Calculated properties

Within r2SCAN, La6Mg23As (space group Fm-3m) is found to have a volume-normalized absorption cross section of a small nanosphere in water (400–700 nm) of 19 μm²/μm³ and a volume-normalized absorption cross section of a small nanosphere in water (700–1350 nm) of 3.9 μm²/μm³.
Within r2SCAN, Hf<sub>3</sub>MnN (space group Cmcm, no. 63) is found to have a distance between the nearest hafnium and nitrogen atoms of 2.25 angstrom and a distance between the nearest hafnium and manganese atoms of 2.80 angstrom.
Ba<sub>2</sub>VF<sub>8</sub> (space group C2/m, no. 12) was studied in r2SCAN+U, where its magnetization M equals 0.1 μB/atom.
Sr<sub>2</sub>FeNbO<sub>6</sub> (space group P2<sub>1</sub>/c, no. 14) was studied in r2SCAN+U, where its ΔE to next VB (same spin) equals 0.00 eV.
Ba2Pd3Ga2 (space group C2/m) was studied in r2SCAN, where its avg. Bader vol. (Ba) equals 28.3 Å^3, its avg. Bader vol. (Pd) equals 24.3 Å^3 and its avg. Bader vol. (Ga) equals 19.2 Å^3.
Within r2SCAN, BaAu<sub>3</sub>In<sub>4</sub> (space group P4/mmm, no. 123) is found to have a reflectance at a wavelength of 450 nm of 60 %, a reflectance at a wavelength of 550 nm of 64 %, a reflectance at a wavelength of 633 nm of 70 % and a reflectance at a wavelength of 650 nm of 70 %.
Within r2SCAN, Zr<sub>2</sub>NiSb (space group P2<sub>1</sub>/m, no. 11) is found to have an electric field gradient V<sub>zz</sub> at Ni of -3.04 ×10²¹ V/m², an EFG asymmetry parameter η at the Ni site of 0.04, an abs(C<sub>Q</sub>) for Ni of 11.9 MHz, a highest zero-field quadrupole resonance frequency of the Ni nuclei of 5.96 MHz, an electric field gradient V<sub>zz</sub> at Sb of -2.28 ×10²¹ V/m² and an EFG asymmetry parameter η at the Sb site of 0.85.
Within r2SCAN+U, MgTi<sub>5</sub>O<sub>10</sub> (space group P2<sub>1</sub>/m, no. 11) is found to have a formation enthalpy of -3.2 eV atom⁻¹.
Within r2SCAN, InTi5Se8 (space group C2/m) is found to have a per-atom electron population of the occupied In(5s) states of 1.8, a DOS-weighted average of E − E<sub>F</sub> over occupied In 5s states of -4.30 eV, a per-atom electron population of the occupied In(5p) states of 0.9, a per-atom electron population of the occupied Ti(3d) states of 2.8, a DOS-weighted average of E − E<sub>F</sub> over occupied Ti 3d states of -2.65 eV and a per-atom electron population of the occupied Se(4p) states of 4.6.
Within r2SCAN, GaAl4 (space group I4/mmm) is found to have a formation enthalpy of 0.0 eV atom⁻¹.
Within r2SCAN, CaYAg<sub>6</sub> (space group Pm-3, no. 200) is found to have an atomic volume of 20 Å^3/atom.
Within r2SCAN, CrCo<sub>2</sub>Ir (space group Amm2, no. 38) is found to have a shortest Co–Co distance of 2.50 angstrom, a distance between the nearest cobalt and iridium atoms of 2.56 angstrom and a distance between the nearest chromium and cobalt atoms of 2.56 angstrom.
SrPdPtIn5 (space group Imm2) was studied in r2SCAN, where its worst-axis resistivity scaling figure of merit ρ<sub>0</sub> × λ equals 25.9 ×10⁻¹⁶ Ω m².
Within r2SCAN, Sc4ZrAl2 (space group R-3m) is found to have a shear modulus G of 37.1 GPa, a Young's modulus E of 94.6 GPa, a Poisson's ratio ν of 0.28, a mass per unit volume of 3.56 g/cm3, a B of 69.2 GPa and an A^U of 1.6.
Zr<sub>2</sub>Ni<sub>4</sub>AlSb (space group P-3m1, no. 164) was studied in r2SCAN, where its free-carrier plasma frequency equals 3.45 eV, its rms band velocity at the Fermi level equals 3.56 ×10⁵ m/s, its ρλ equals 15.8 ×10⁻¹⁶ Ω m², its lowest free-carrier plasma energy equals 1.93 eV, its largest principal plasma frequency equals 4.00 eV and its ρλ product along the best axis equals 12.4 ×10⁻¹⁶ Ω m².
Within r2SCAN, Y<sub>3</sub>GeS<sub>2</sub> (space group P-3m1, no. 164) (remark: metallic, and in good metals electrons carry most of the heat) is found to have an electronic thermal conductivity from the Wiedemann–Franz law at room temperature of 20 W/m·K, a Pugh ratio (K/G) of 1.51, a longitudinal elastic wave velocity (v<sub>l</sub>) of 5.55 km s⁻¹, a S-wave velocity V<sub>S</sub> of 3.29 km s⁻¹, a v<sub>m</sub> of 3.65 km s⁻¹, a Debye temp. of 382 K and a κ<sub>L</sub>,min of 0.84 W/m·K.